Simulation summary

B1 ZrN, -1.6% biaxial strain in the (110) plane by AM05 => calculated bandgap energy 0.0 eV; vs measured: unstrained ZrN (NaCl type, Fm-3m): band gap 0 eV (a metal, no gap)
CO2 (space group P43212) by DFT-PBEsol => calculated bandgap energy 6.5 eV